| Compound | System | Theory | Remark | Result |
|---|---|---|---|---|
| interstitial H near the interface of HfO2/SiO2 on Si0.75Ge0.25(001) strained to Si | 0.4 Å into the Si0.75Ge0.25 from interface 4, the lower (001) face of Si0.75Ge0.25 against SiO2, bonded to 2 Si at charge +1, bonded to 1 Si at charge -1 | TASK | one site in one model; one charge is only metastable; the same calculation in HSE06 missed its lab check | transition level above valence band of Si0.75Ge0.25 (0/-1) -0.07 eV |
| interstitial H near the interface of SiO2 on Si0.75Ge0.25(001) strained to Si | Si0.75Ge0.25 side of interface 2, 0.9 Å in, coordinated by 2 Si when charged +1 and by 1 Si when charged -1 | HISS | one site in one model; the same calculation in HSE06 missed its lab check | transition level above valence band of Si0.75Ge0.25 (+1/-1) 0.82 eV |
| V_Ge near the interface of a pseudomorphic Si0.75Ge0.25 epilayer on Si(001) | 7.6 Å from interface 1 on the Si0.75Ge0.25 side, at a site with 2 Ge and 2 Si nearest neighbours | HISS | one site in one model; one charge is only metastable; the same calculation in HSE06 missed its lab check | transition level above valence band of Si0.75Ge0.25 (+2/+1) -0.08 eV |